Calculated properties

Compound  Space group  Theory  Remark  ΔH_mix relative to Hf3N2O3 (Cmcm) and Ge3N2O3 (Cmcm) [meV per atom]
Hf2GeN2O3  Cmc21  r2SCAN+rVV10  doubtful: the cell and its end members may not have kept one structure  81.80